{"formula": "In-Ga-Zn oxide (amorphous, 2:1:3 metal atomic ratio)", "case": "In atom (bonded to 5 O at 2.06 to 2.28 Å), pristine, quenched model 4", "xc": "HSE06 on r2SCAN geometries", "remark": "such values missed their lab check, which had only other elements; a learned potential made the glass", "quadrupole coupling constant C_Q of ¹¹⁵In [MHz]": -144}
{"formula": "In-Ga-Zn oxide (amorphous, 2:1:2 metal atomic ratio)", "case": "In atom (bonded to 5 O; 2.85 Å from the defect) at interstitial H (charge -1; as a hydroxyl; nearest metals Zn at 2.5 Å, In at 2.8 Å, In at 3.0 Å, In at 3.1 Å and Zn at 3.2 Å)", "xc": "LAK on r2SCAN geometries", "remark": "such values missed their lab check, which had only other elements; a learned potential made the glass; metals trap two of the electrons, and in HSE06 such forms are almost never as stable as charge +1", "quadrupole coupling constant C_Q of ¹¹⁵In [MHz]": -253}
{"formula": "amorphous ternary oxide containing indium and zinc in a mole ratio of 1 to 2", "case": "In atom (bonded to 6 O; 3.48 Å from the defect) at an O vacancy holding one H (charge +1; as H on metal; the missing O was bonded to 4 Zn; nearest metals Zn at 1.9 Å, Zn at 1.9 Å, Zn at 2.4 Å, Zn at 3.1 Å and Zn at 3.2 Å)", "xc": "LAK on r2SCAN geometries", "remark": "such values missed their lab check, which had only other elements; a learned potential made the glass; the sign means little, as η is near 1", "quadrupole coupling constant C_Q of ¹¹⁵In [MHz]": -190}
{"formula": "amorphous In-Ga-Zn oxide (In:Ga:Zn = 3:1:1)", "case": "In atom (bonded to 5 O; 2.76 Å from the defect) at an O vacancy holding one H (charge +1; as H on metal; the missing O was bonded to 1 In and 2 Ga; nearest metals Ga at 1.9 Å, Ga at 2.2 Å, In at 2.8 Å, In at 3.4 Å and In at 3.5 Å)", "xc": "LAK on r2SCAN geometries", "remark": "such values missed their lab check, which had only other elements; a learned potential made the glass", "quadrupole coupling constant C_Q of ¹¹⁵In [MHz]": 284}
{"formula": "amorphous ternary oxide containing indium and zinc in a mole ratio of 5 to 1", "case": "In atom (bonded to 6 O at 2.11 to 2.27 Å), pristine, quenched model 7", "xc": "r2SCAN meta-GGA", "remark": "such values missed their lab check, which had only other elements; a learned potential made the glass", "quadrupole coupling constant C_Q of ¹¹⁵In [MHz]": 122, "quadrupolar asymmetry parameter ηQ": 0.33}
{"formula": "In-Ga-Zn oxide (amorphous, 2:3:1 metal atomic ratio)", "case": "In atom (bonded to 6 O at 2.14 to 2.23 Å), pristine, quenched model 6", "xc": "HSE06 on r2SCAN geometries", "remark": "such values missed their lab check, which had only other elements; a learned potential made the glass", "quadrupole coupling constant C_Q of ¹¹⁵In [MHz]": -163}
{"formula": "amorphous ternary oxide containing indium and gallium in a mole ratio of 1 to 1", "case": "In atom (bonded to 5 O; to 6 O without the defect; 1.93 Å from the defect) at an O vacancy with one H 2.6 Å away (charge -1; as H on metal; the missing O was bonded to 2 In and 1 Ga; the metals nearest to the vacant site are Ga at 1.6 Å, In at 1.9 Å, In at 2.0 Å, Ga at 3.6 Å and In at 3.7 Å)", "xc": "r2SCAN meta-GGA", "remark": "such values missed their lab check, which had only other elements; a learned potential made the glass; metals trap two of the electrons, and in HSE06 such forms are almost never as stable as charge +1", "quadrupole coupling constant C_Q of ¹¹⁵In [MHz]": -106, "quadrupolar asymmetry parameter ηQ": 0.49}
{"formula": "In-Ga-Zn oxide (amorphous, 1:1:2 metal atomic ratio)", "case": "In atom (bonded to 6 O at 2.10 to 2.54 Å), pristine, quenched model 7", "xc": "HSE06 on r2SCAN geometries", "remark": "such values missed their lab check, which had only other elements; a learned potential made the glass", "quadrupole coupling constant C_Q of ¹¹⁵In [MHz]": -259}
{"formula": "In-Ga-Zn oxide (amorphous, 4:1:1 metal atomic ratio)", "case": "In atom (bonded to 6 O; 2.76 Å from the defect) at interstitial H (charge +1; as a hydroxyl; nearest metals In at 2.5 Å, In at 2.5 Å, In at 2.8 Å, In at 3.0 Å and In at 3.3 Å)", "xc": "r2SCAN meta-GGA", "remark": "such values missed their lab check, which had only other elements; a learned potential made the glass", "quadrupole coupling constant C_Q of ¹¹⁵In [MHz]": 188, "quadrupolar asymmetry parameter ηQ": 0.72}
{"formula": "amorphous ternary oxide containing indium and gallium in a mole ratio of 2 to 1", "case": "In atom (bonded to 5 O and 1 H; to 6 O without the defect; 2.18 Å from the defect) at an O vacancy holding one H (charge +1; as H on metal; the missing O was bonded to 3 In and 1 Ga; nearest metals In at 2.2 Å, In at 2.2 Å, In at 2.2 Å, Ga at 2.3 Å and Ga at 4.0 Å)", "xc": "r2SCAN meta-GGA", "remark": "such values missed their lab check, which had only other elements; a learned potential made the glass", "quadrupole coupling constant C_Q of ¹¹⁵In [MHz]": -342, "quadrupolar asymmetry parameter ηQ": 0.23}
{"formula": "amorphous In2O3", "case": "In atom (bonded to 6 O at 2.05 to 2.32 Å), pristine, quenched model 5", "xc": "r2SCAN meta-GGA", "remark": "such values missed their lab check, which had only other elements; a learned potential made the glass", "quadrupole coupling constant C_Q of ¹¹⁵In [MHz]": -149, "quadrupolar asymmetry parameter ηQ": 0.55}
{"formula": "In-Ga-Zn oxide (amorphous, 5:1:6 metal atomic ratio)", "case": "In atom (bonded to 6 O; 2.81 Å from the defect) at interstitial H (charge -1; as H on metal; nearest metals In at 1.8 Å, In at 1.9 Å, In at 2.8 Å, Ga at 3.1 Å and In at 3.5 Å)", "xc": "HSE06 on r2SCAN geometries", "remark": "such values missed their lab check, which had only other elements; a learned potential made the glass; usually not the lowest form at this charge; includes a lasting rearrangement of the glass", "quadrupole coupling constant C_Q of ¹¹⁵In [MHz]": -118}
{"formula": "amorphous In-Ga-Zn oxide (In:Ga:Zn = 3:1:2)", "case": "In atom (bonded to 6 O; 3.75 Å from the defect) at interstitial H (charge -1; as H on metal; nearest metals Zn at 1.7 Å, In at 1.9 Å, In at 2.2 Å, In at 2.8 Å and In at 3.2 Å)", "xc": "LAK on r2SCAN geometries", "remark": "such values missed their lab check, which had only other elements; a learned potential made the glass; usually not the lowest form at this charge", "quadrupole coupling constant C_Q of ¹¹⁵In [MHz]": -203}
{"formula": "amorphous ternary oxide containing indium and zinc in a mole ratio of 2 to 1", "case": "In atom (neighbours O at 2.10, 2.12, 2.15, 2.29 and 2.58 Å; H at 1.99 Å; nearest metal In at 3.25 Å; 1.99 Å from the defect) at interstitial H (charge -1; as H on metal; nearest metals In at 2.0 Å, In at 2.1 Å, In at 2.8 Å, In at 3.0 Å and Zn at 3.0 Å)", "xc": "r2SCAN meta-GGA", "remark": "such values missed their lab check, which had only other elements; a learned potential made the glass; usually not the lowest form at this charge; includes a lasting rearrangement of the glass", "quadrupole coupling constant C_Q of ¹¹⁵In [MHz]": 238, "quadrupolar asymmetry parameter ηQ": 0.46}
{"formula": "In-Ga-Zn oxide (amorphous, 3:2:1 metal atomic ratio)", "case": "In atom (bonded to 6 O; 3.11 Å from the defect) at an O vacancy (charge +2; the missing O was bonded to 2 In and 1 Ga; nearest metals Ga at 2.3 Å, In at 2.5 Å, In at 2.6 Å, Zn at 2.9 Å and In at 3.1 Å)", "xc": "HSE06 on r2SCAN geometries", "remark": "such values missed their lab check, which had only other elements; a learned potential made the glass", "quadrupole coupling constant C_Q of ¹¹⁵In [MHz]": -378}
{"formula": "In-Ga-Zn oxide (amorphous, 2:1:1 metal atomic ratio)", "case": "In atom (bonded to 6 O; 2.29 Å from the defect) at an O vacancy (charge +2; the missing O was bonded to 1 In and 2 Ga; nearest metals Ga at 1.7 Å, Ga at 2.2 Å, In at 2.3 Å, Zn at 3.1 Å and In at 3.3 Å)", "xc": "HSE06 on r2SCAN geometries", "remark": "such values missed their lab check, which had only other elements; a learned potential made the glass; includes a lasting rearrangement of the glass", "quadrupole coupling constant C_Q of ¹¹⁵In [MHz]": 226}
{"formula": "amorphous ternary oxide containing indium and gallium in a mole ratio of 3 to 1", "case": "In atom (bonded to 6 O; 2.80 Å from the defect) at interstitial H (charge -1; as a hydroxyl; nearest metals Ga at 2.3 Å, Ga at 2.4 Å, In at 2.8 Å, In at 3.0 Å and In at 3.1 Å)", "xc": "r2SCAN meta-GGA", "remark": "such values missed their lab check, which had only other elements; a learned potential made the glass; it may ionize in a larger cell; metals trap two of the electrons, and in HSE06 such forms are almost never as stable as charge +1", "quadrupole coupling constant C_Q of ¹¹⁵In [MHz]": -163, "quadrupolar asymmetry parameter ηQ": 0.27}
{"formula": "amorphous In-Ga-Zn oxide (In:Ga:Zn = 5:1:3)", "case": "In atom (bonded to 5 O; 2.07 Å from the defect) at an O vacancy with one H 3.7 Å away (charge +1; as H on metal; the missing O was bonded to 3 In and 1 Zn; the metals nearest to the vacant site are Zn at 1.6 Å, In at 2.1 Å, In at 2.6 Å, Zn at 3.0 Å and In at 3.0 Å)", "xc": "r2SCAN meta-GGA", "remark": "such values missed their lab check, which had only other elements; a learned potential made the glass; the sign means little, as η is near 1", "quadrupole coupling constant C_Q of ¹¹⁵In [MHz]": 183, "quadrupolar asymmetry parameter ηQ": 0.98}
{"formula": "amorphous ternary oxide containing indium and zinc in a mole ratio of 1 to 1", "case": "In atom (bonded to 5 O; 2.74 Å from the defect) at interstitial H (charge +1; as a hydroxyl; nearest metals In at 2.4 Å, Zn at 2.4 Å, In at 2.7 Å, Zn at 2.7 Å and In at 2.7 Å)", "xc": "r2SCAN meta-GGA", "remark": "such values missed their lab check, which had only other elements; a learned potential made the glass", "quadrupole coupling constant C_Q of ¹¹⁵In [MHz]": 201, "quadrupolar asymmetry parameter ηQ": 0.51}
{"formula": "amorphous In-Ga oxide (In:Ga = 1:2)", "case": "In atom (bonded to 5 O; 2.61 Å from the defect) at an O vacancy holding two H (charge 0; as two H on metals; the missing O was bonded to 2 Ga; nearest metals Ga at 1.7 Å, Ga at 1.9 Å, Ga at 2.6 Å, In at 3.4 Å and In at 3.5 Å)", "xc": "r2SCAN meta-GGA", "remark": "such values missed their lab check, which had only other elements; a learned potential made the glass; includes a lasting rearrangement of the glass", "quadrupole coupling constant C_Q of ¹¹⁵In [MHz]": 194, "quadrupolar asymmetry parameter ηQ": 0.68}
{"formula": "In-Ga-Zn oxide (amorphous, 10:1:1 metal atomic ratio)", "case": "In atom (bonded to 5 O; 3.03 Å from the defect) at interstitial H (charge +1; as a hydroxyl; nearest metals Zn at 2.5 Å, In at 2.8 Å, In at 2.9 Å, In at 2.9 Å and In at 3.0 Å)", "xc": "r2SCAN meta-GGA", "remark": "such values missed their lab check, which had only other elements; a learned potential made the glass; the sign means little, as η is near 1", "quadrupole coupling constant C_Q of ¹¹⁵In [MHz]": -190, "quadrupolar asymmetry parameter ηQ": 0.97}
{"formula": "In-Ga-Zn oxide (amorphous, 4:2:3 metal atomic ratio)", "case": "In atom (bonded to 5 O; 3.38 Å from the defect) at an O vacancy (charge +2; the missing O was bonded to 4 In; nearest metals In at 2.3 Å, In at 2.5 Å, In at 2.6 Å, Zn at 3.2 Å and In at 3.4 Å)", "xc": "LAK on r2SCAN geometries", "remark": "such values missed their lab check, which had only other elements; a learned potential made the glass; the sign means little, as η is near 1", "quadrupole coupling constant C_Q of ¹¹⁵In [MHz]": -351}
{"formula": "In-Ga-Zn oxide (amorphous, 1:2:1 metal atomic ratio)", "case": "In atom (bonded to 5 O; 3.08 Å from the defect) at an O vacancy (charge +2; the missing O was bonded to 1 In, 1 Ga and 1 Zn; nearest metals Ga at 1.9 Å, Zn at 2.1 Å, In at 3.0 Å, In at 3.1 Å and In at 3.4 Å)", "xc": "HSE06 on r2SCAN geometries", "remark": "such values missed their lab check, which had only other elements; a learned potential made the glass; the structure isn't a minimum in HSE06; includes a lasting rearrangement of the glass; the sign means little, as η is near 1", "quadrupole coupling constant C_Q of ¹¹⁵In [MHz]": -202}
{"formula": "amorphous ternary oxide containing indium and zinc in a mole ratio of 1 to 3", "case": "In atom (bonded to 6 O; 3.99 Å from the defect) at an O vacancy holding one H (charge -1; as H on metal; the missing O was bonded to 3 In and 1 Zn; nearest metals In at 1.6 Å, In at 2.0 Å, Zn at 2.3 Å, In at 2.7 Å and In at 3.6 Å)", "xc": "r2SCAN meta-GGA", "remark": "such values missed their lab check, which had only other elements; a learned potential made the glass; it may ionize in a larger cell; metals trap two of the electrons, and in HSE06 such forms are almost never as stable as charge +1", "quadrupole coupling constant C_Q of ¹¹⁵In [MHz]": -195, "quadrupolar asymmetry parameter ηQ": 0.62}